compound, space group, system, method, remark, result
Bi2 O6 W1, Aea2, [010] axis strained uniaxially by -1.5%, r2SCAN, -, lowest optical phonon at the zone centre (negative if imaginary) -32.91 cm⁻¹; mean electronic relative permittivity 5.671; long-wavelength refractive index (mean over directions) 2.381
Hf1 Pd1 Rh2, P4/mmm, -, PBEsol, -, lowest optical phonon at the zone centre (negative if imaginary) 132.0 cm⁻¹; resistivity from phonons at 300 K (in the basal plane) 12.41 μΩ cm; resistivity from phonons at 300 K (along c) 12.73 μΩ cm; electron-phonon coupling constant λ 0.298; electrons' mean free path at 300 K 7.699 nm
TiPdIrAu, I-4m2, on the lattice of TiPdNiAu, SevenNet-0 (machine-learned potential), -, lowest optical phonon at the zone centre (negative if imaginary) 105.1 cm⁻¹
Bi1 Br6 K1 Na2, R3, "+1.6% equibiaxial strain in (0001), other strain components zero", PBEsol, -, lowest optical phonon at the zone centre (negative if imaginary) 41.02 cm⁻¹
Co2 Ni1 P6 Si3, C2, +1.2% equibiaxial strain in (010), SevenNet-0 (machine-learned potential), doubtful: it relaxed to a cell whose proportions differ from the given one's by over 8%, lowest optical phonon at the zone centre (negative if imaginary) 35.85 cm⁻¹
S7 Se1 Sn3 Zr1, P3m1, "[112̄0], [11̄00] shear strain component = +1.12%", PET-MAD-S 1.6+D3(BJ) (machine-learned potential), -, lowest optical phonon at the zone centre (negative if imaginary) 19.27 cm⁻¹
Ir1 Zr2, I4/mcm, "[100], [001] shear strain component = +4.5%", PET-OMat-S (machine-learned potential), -, lowest optical phonon at the zone centre (negative if imaginary) 88.64 cm⁻¹
P1 Si1, R3̄m, -, optPBE-vdW, -, lowest optical phonon at the zone centre (negative if imaginary) 110.0 cm⁻¹
Sn1 Te4 Tl2 Zn2, C2/m, -, LDA, -, lowest optical phonon at the zone centre (negative if imaginary) 33.16 cm⁻¹
Cu3 Pt2, R3̄m, "+2.4% equibiaxial strain in (0001), other strain components zero", MEAM (force field), -, lowest optical phonon at the zone centre (negative if imaginary) 42.02 cm⁻¹
Ga3 P1 Sb2, I4̄m2, -, PBEsol, -, lowest optical phonon at the zone centre (negative if imaginary) 48.48 cm⁻¹; mean lattice thermal conductivity at 300 K 16.37 W/(m K); lattice thermal conductivity across the c axis at 300 K 17.72 W/(m K); mean lattice thermal conductivity at 300 K with a single isotope of each element 16.72 W/(m K)
SrPt3P, P4mm, -, PBEsol, -, lowest optical phonon at the zone centre (negative if imaginary) 82.49 cm⁻¹; resistivity from phonons at 300 K (in the basal plane) 44.85 μΩ cm; resistivity from phonons at 300 K (along c) 22.45 μΩ cm; electron-phonon coupling constant λ 0.906; electrons' mean free path at 300 K 5.008 nm
Al1 Ga1 In4 P6, P3m1, -, PET-OMAD-S+D3(BJ) (machine-learned potential), -, lowest optical phonon at the zone centre (negative if imaginary) 34.06 cm⁻¹; mean lattice thermal conductivity at 300 K 24.07 W/(m K); lattice thermal conductivity across the c axis at 300 K 26.47 W/(m K); lattice thermal conductivity along the c axis at 300 K 19.26 W/(m K); mean lattice thermal conductivity at 300 K with a single isotope of each element 24.30 W/(m K)
La2 O2 P1 Pd2 Sb1, P4mm, -, r2SCAN, -, lowest optical phonon at the zone centre (negative if imaginary) 51.16 cm⁻¹
thortveitite-type In2Ge2O7, C2/m, +1.5% biaxial strain in the (001) plane, r2SCAN+D3(BJ), -, lowest optical phonon at the zone centre (negative if imaginary) 33.18 cm⁻¹; mean electronic relative permittivity 3.599; long-wavelength refractive index (mean over directions) 1.897
Mg1 O6 Sb2, C2/m, -, HSE06, -, lowest optical phonon at the zone centre (negative if imaginary) -88.50 cm⁻¹
Al1 Nb1 Zn2, P4/mmm, -, SevenNet-l3i5 (machine-learned potential), -, lowest optical phonon at the zone centre (negative if imaginary) 126.5 cm⁻¹
As2 Ga6 In1 P5, R3m, [112̄0] axis strained uniaxially by -0.75%, PBEsol, -, lowest optical phonon at the zone centre (negative if imaginary) 33.24 cm⁻¹
Pt8 Sc1, I4/mmm, -, r2SCAN, -, lowest optical phonon at the zone centre (negative if imaginary) 92.30 cm⁻¹
Ca4PbTeSe4, I4/m, -, PBEsol, -, lowest optical phonon at the zone centre (negative if imaginary) 48.79 cm⁻¹; mean electronic relative permittivity 8.361; long-wavelength refractive index (mean over directions) 2.892; birefringence (extraordinary less ordinary index) 0.660
Sc2H2FBr3, P3m1, -, PET-MAD-S 1.6+D3(BJ) (machine-learned potential), -, lowest optical phonon at the zone centre (negative if imaginary) 27.27 cm⁻¹
Cu2 In3 La1, P6/mmm, -, PBEsol, -, lowest optical phonon at the zone centre (negative if imaginary) 27.87 cm⁻¹
Cd1 Mg2 Te4 Zn1, P4̄2m, -, SevenNet-0 (machine-learned potential), -, lowest optical phonon at the zone centre (negative if imaginary) 39.21 cm⁻¹
Hf3PtSe6Te2, P2/m, -, r2SCAN+D3(BJ), -, lowest optical phonon at the zone centre (negative if imaginary) -77.51 cm⁻¹